DFT results

* ordered In$_{0.8}$Ga$_{0.2}$P (100) (space group I$\bar{4}$, #82), thickness t = 13.7 Å: PET-MAD-S 1.6+D3(BJ) (machine-learned potential) surface energy per unit area 1.23 J/m2
* Pd$_{3}$AgCu$_{2}$ (space group P4/mmm, #123): optB86b-vdW average DOS within approximately ±0.4 eV of the Fermi level 1.054 states/eV per atom
* ZrCoGa2 (space group Cmcm): HSE06 average DOS within approximately ±0.4 eV of the Fermi level 0.420 states/eV per atom
* TiNiCuAl (space group Imm2, #44): HSE06 calculated energy gap 0.00 eV
* tetragonal Pb$_{3}$O$_{4}$, manganese incorporated on the lead sublattice (Mn$_{\mathrm{Pb}}$) (3-fold site), on 1 of 12 sublattice sites: PBEsol substitutional energy -0.04 eV
* FeCo3B4 (space group Pm), Ga substituting for Co (site 1 of 3), 1 in 12: SevenNet-l3i5 (machine-learned potential) substitutional energy 1.58 eV
* Mg$_{8}$Au$_{2}$Cu$_{4}$AlGa (space group P2/m, #10): HISS average DOS within approximately ±0.4 eV of the Fermi level 0.239 states/eV per atom
* Zr2WTiTe8 (space group P-1), Sc substituting for Zr, 1 in 6: r2SCAN+SOC (remark: doubtful: it includes the strain energy of another functional's geometry) substitutional energy -0.44 eV
* AgCd$_{2}$AlO$_{4}$ (space group I$\bar{4}$2m, #121): MACE-MPA-0 (machine-learned potential) elastic constant C$_{44}$ 33.14 GPa, Hill-averaged Poisson ratio 0.385, longitudinal wave velocity of the polycrystalline aggregate 4.639 km/s, shear sound speed (polycrystalline) 2.004 km/s, Debye temperature from elastic constants 273.4 K
* Ca$_{5}$Y$_{3}$S$_{8}$ (space group R$\bar{3}$m, #166), lead incorporated on the calcium sublattice (Pb$_{\mathrm{Ca}}$) (site 1 of 3), on 1 of 10 sublattice sites: PET-OMAD-S (machine-learned potential) substitutional energy 3.92 eV
* Al2O3 (space group P21/c): HSE06 calculated widest band gap in the vicinity of the Fermi level 6.218 eV, calculated electronic gap between occupied and empty levels 6.218 eV [experimental value: Al2O3 (α, R-3c): band gap = 8.8 eV (direct)]
* CaMnCl4, sheet: PBEsol electron affinity 4.31 eV
* In$_{2}$Al$_{5}$GeSb$_{6}$ (space group P1, #1), two widely spaced dopants: r2SCAN (remark: doubtful: the reference from which the result counts may be unsound) defect–defect interaction energy (negative if attractive) 0.093 eV
* Ti$_{6}$CrMn$_{2}$Ir$_{3}$ (space group Cmmm, #65): r2SCAN average DOS within approximately ±0.4 eV of the Fermi level 0.543 states/eV per atom, excess enthalpy over a mechanical mixture of Cmmm Ti$_{6}$CrMn$_{5}$ and Cmmm Ti$_{6}$CrIr$_{5}$ -106.1 meV/atom
* Cd5SSeTe3 (space group R3m, #160), (11-20) face, 4.4 Å film: HSE06 calculated minimum direct band gap 2.803 eV
* LaAuBi (space group P6$_{3}$/mmc, #194), neutral vacant bismuth site (Va$_{\mathrm{Bi}}$), supercell size: 36 atoms: r2SCAN average outward movement of the atoms coordinating the defect site -0.485 Å, largest atomic shift in the host crystal 0.518 Å
* Pd4SnPb (space group Pmn21): PBEsol average distance d$_{avg}$ from Pb to the 10 nearest atoms 2.829 Å
* Ge$_{3}$SiC (space group Cm, #8), aluminum incorporated on the silicon sublattice (Al$_{\mathrm{Si}}$) (next to 1 C), 25% Al substitution: r2SCAN average DOS within approximately ±0.4 eV of the Fermi level 0.086 states/eV per atom
* Cs$_{2}$PbF$_{6}$ (space group P$\bar{3}$m1, #164): PET-MAD-S 1.6 (machine-learned potential) lowest Γ-point phonon frequency excluding acoustic modes (imaginary reported as negative) 60.06 1/cm
* Y2PtNiC (space group P4/mmm), Mn substituting for Ni, 1 in 6: MACE-MPA-0 (machine-learned potential) substitutional energy 0.29 eV
* AgPtCu$_{10}$ (space group I4/mmm, #139): PBEsol bulk modulus 171 GPa
* VMo$_{2}$TaS$_{8}$ (space group P3m1, #156), neutral vacant sulfur site (Va$_{\mathrm{S}}$) (site 6 of 8), supercell size: 36 atoms: HSE06+D3(BJ) (remark: doubtful) spin polarization around the Fermi energy -22.62 %, net spin magnetization integrated over the cell 5.336 μB
* GaP (space group P42/mnm), (001) surface, 7.7 Å film: LDA electron affinity 4.29 eV [experimental value: GaP (F-43m): electron affinity = 3.75 eV]
* Pt$_{5}$Cu (space group Pm, #6): r2SCAN average DOS within approximately ±0.4 eV of the Fermi level 1.314 states/eV per atom